DFT results

RPA@PBEsol run on W3FeV4 in Im-3m (remark: doubtful: it includes the strain energy of another functional's geometry) finished: energy of mixing from VW and VFe in the Pm-3m structure = -13.74 meV/atom
PBEsol run on WFe3V4 in Im-3m finished: energy of mixing from VW and VFe in the Pm-3m structure = 31.02 meV/atom, Poisson's ratio (Hill average) = 0.320, longitudinal speed of sound in a polycrystal = 6.185 km/s, transverse speed of sound in a polycrystal = 3.182 km/s, elastic Debye temperature = 461.1 K